IrAg2Zn8 (Immm), (001) surface, 11.3 Å film
functional: PET-MAD-S 1.6 (machine-learned potential)
specific surface energy: 1.03 J m-2